We ran r2SCAN on the (010) surface of KCr5S8 in C2/m (ending in KCr5S8 over KCr5S8) and found that its site-projected magnetic moment of the outermost Cr atoms is 2.57 Bohr magnetons.

We ran r2SCAN on the (10-11) surface of Ba2Cu2IrO6 in R-3m, no. 166 (Cu termination above BaO3) and found that its site-projected magnetic moment of the outermost Ir atoms is 0.83 Bohr magnetons.

We ran r2SCAN on the (001) surface of BaCaCoN2 in C2/m, no. 12 (Ba termination above N) (remark: The ionisation energy lies outside the usual range, so it may be wrong) and found that its site-projected magnetic moment of the outermost Co atoms is 1.70 Bohr magnetons.

When the (010) surface of Y3Co in Pnma, no. 62 (Y termination above YCo) is calculated with r2SCAN, the site-projected magnetic moment of the outermost Co atoms is 0.78 Bohr magnetons.

We ran r2SCAN+rVV10 on the (113) surface of UP2S7 in Fddd, no. 70 (a half layer of S termination above S, a half layer of S and PS) and found that its site-projected magnetic moment of the outermost U atoms is 0.04 Bohr magnetons.

When the (100) surface of TlFe2S3 in P2_1/m, no. 11 (S termination above Tl) is calculated with r2SCAN, the site-projected magnetic moment of the outermost Fe atoms is 3.06 Bohr magnetons.

We ran r2SCAN+U on the (110) surface of SrGaMoO5 in C2/c (ending in O over Sr) and found that its site-projected magnetic moment of the outermost Mo atoms is 0.48 Bohr magnetons.

When the (001) surface of BaCuP2O7 in P-1, no. 2 (CuPO3 termination above O) is calculated with r2SCAN, the site-projected magnetic moment of the outermost Cu atoms is 0.63 Bohr magnetons.

When the (100) surface of TiCoPtZn in F-43m, no. 216 (a half layer of TiZn termination above CoPt) is calculated with r2SCAN, the site-projected magnetic moment of the outermost Co atoms is 1.76 Bohr magnetons.

We ran r2SCAN on the (001) surface of VCrB3 in Cmcm, no. 63 (VCrB3 termination above VCrB3) and found that its site-projected magnetic moment of the outermost Cr atoms is 2.37 Bohr magnetons.

When the (100) surface of CrV2S4 in C2/m, no. 12 (a half layer of Cr termination above S) is calculated with r2SCAN, the site-projected magnetic moment of the outermost Cr atoms is 3.03 Bohr magnetons and the site-projected magnetic moment of the outermost V atoms is 1.67 Bohr magnetons.

We ran r2SCAN on the (121) surface of thallium nickelate (TlNiO3) in Pnma, no. 62 (O termination above 3 O) and found that its site-projected magnetic moment of the outermost Ni atoms is 0.85 Bohr magnetons.

We ran r2SCAN+U on the (001) surface of Na3CoO3 in P-1, no. 2 (Na termination above O) and found that its site-projected magnetic moment of the outermost Co atoms is 2.71 Bohr magnetons.

When the (010) surface of double perovskite Ca2FeOsO6 (a half layer of O termination above a half layer of O, Ca, O, FeOs, O, Ca, 2 O, 2 O and Ca) is calculated with r2SCAN+U, the site-projected magnetic moment of the outermost Fe atoms is 3.18 Bohr magnetons and the site-projected magnetic moment of the outermost Os atoms is 0.67 Bohr magnetons.

When the (01-12) surface of Ta6Fe7 μ phase (a half layer of Fe termination above Ta, Fe and Ta2Fe2) is calculated with r2SCAN, the site-projected magnetic moment of the outermost Fe atoms is 2.97 Bohr magnetons.

When the (100) surface of YTiGe in P4/nmm, no. 129 (YTiGe termination above YTiGe) is calculated with r2SCAN, the site-projected magnetic moment of the outermost Ti atoms is 0.92 Bohr magnetons.

We ran r2SCAN on the (100) surface of CoPd3Cu2 in P4/mmm, no. 123 (a half layer of CoCu2 termination above 3 Pd) and found that its site-projected magnetic moment of the outermost Co atoms is 2.24 Bohr magnetons.

When the (10-10) surface of C14 MoFe2 (Mo2Fe termination above 2 Fe) is calculated with r2SCAN, the site-projected magnetic moment of the outermost Fe atoms is 3.19 Bohr magnetons.

We ran r2SCAN on the (111) surface of delta-Ti3Hg in Pm-3m, no. 221 (Ti3Hg termination above Ti3Hg) and found that its site-projected magnetic moment of the outermost Ti atoms is 1.36 Bohr magnetons.

When the (110) surface of Ti6In2O in C2/m, no. 12 (TiIn termination above 2 Ti) is calculated with r2SCAN, the site-projected magnetic moment of the outermost Ti atoms is 0.47 Bohr magnetons.

When the (1-10) surface of Ni9O10 in P-1, no. 2 (O termination above Ni, O, Ni and O) is calculated with r2SCAN+U, the site-projected magnetic moment of the outermost Ni atoms is 1.25 Bohr magnetons.

We ran r2SCAN+rVV10 on the (10-1) surface of C22H18CuN10O14S4 in P-1, no. 2 (2 H (out of OH2) termination above S, C, O (out of OH2) and C) and found that its site-projected magnetic moment of the outermost Cu atoms is 0.66 Bohr magnetons.

We ran r2SCAN+U on the (011) surface of manganese selenite (MnSeO3) in P2_1/c, no. 14 (O termination above Mn and SeO2) and found that its site-projected magnetic moment of the outermost Mn atoms is 3.98 Bohr magnetons.

When the (010) surface of MgFeF4 in Cmmm, no. 65 (F termination above MgFeF2) is calculated with r2SCAN+U, the site-projected magnetic moment of the outermost Fe atoms is 3.38 Bohr magnetons.

When the (100) surface of MnGa3 in P4_2/mnm, no. 136 (a half layer of Ga termination above Mn) is calculated with r2SCAN, the site-projected magnetic moment of the outermost Mn atoms is 3.78 Bohr magnetons.

When the (0001) surface of LiPdGaF6 in P-31c (ending in half a plane of Pd over 3 F) is calculated with r2SCAN, the site-projected magnetic moment of the outermost Pd atoms is 0.00 Bohr magnetons.

When the (010) surface of CaBi2RhO6 in P2_1/c, no. 14 (a half layer of O termination above O, BiO, CaRh, BiO, O and 2 O) is calculated with r2SCAN, the site-projected magnetic moment of the outermost Rh atoms is 0.53 Bohr magnetons.

When the (10-11) surface of Ti2WO6 in P-31m (ending in O over O and Ti) is calculated with r2SCAN, the site-projected magnetic moment of the outermost Ti atoms is 0.20 Bohr magnetons and the site-projected magnetic moment of the outermost W atoms is 0.30 Bohr magnetons.

When the (101) surface of BaLa2CoS5 in I4/mcm (ending in half a plane of S over La) is calculated with r2SCAN, the site-projected magnetic moment of the outermost Co atoms is 2.27 Bohr magnetons.

We ran r2SCAN+U on the (001) surface of Mn3Fe4V6O24 in P-1, no. 2 (a half layer of O termination above Fe) and found that its site-projected magnetic moment of the outermost Fe atoms is 3.77 Bohr magnetons and its site-projected magnetic moment of the outermost Mn atoms is 3.99 Bohr magnetons.

We ran r2SCAN on the (001) surface of Sr2CoN2 in I4/mmm, no. 139 (Sr termination above N) and found that its site-projected magnetic moment of the outermost Co atoms is 2.06 Bohr magnetons.

We ran r2SCAN+U on the (001) surface of Sr2CoWO6 in P-1 (ending in half a plane of Co over O) and found that its site-projected magnetic moment of the outermost Co atoms is 2.34 Bohr magnetons.